Ca<sub>4</sub>Hf<sub>3</sub>TiO<sub>11</sub> [Pm, monoclinic], at the lattice parameters of Sr<sub>4</sub>Hf<sub>3</sub>TiO<sub>11</sub> / DFT-HSE06 / calculated VBM–CBM gap: 1.00 eV
NaLaCo<sub>4</sub>O<sub>8</sub> [F-43m, cubic] / CHGNet 0.3.0 (machine-learned potential) (remark: without LO-TO splitting) / highest phonon wavenumber at q = 0 (without LO–TO splitting): 609 cm^-1